First-principles data

Q: What does HSE give for triclinic Ti2TaMoC3 [P-1] (P-1-ordered, unlike-pair fraction 60%) (remark: doubtful: it includes the strain energy of another functional's geometry)?
A: The ΔE relative to the P-1 ordered structure (80% unlike pairs) is -8.855 meV atom⁻¹.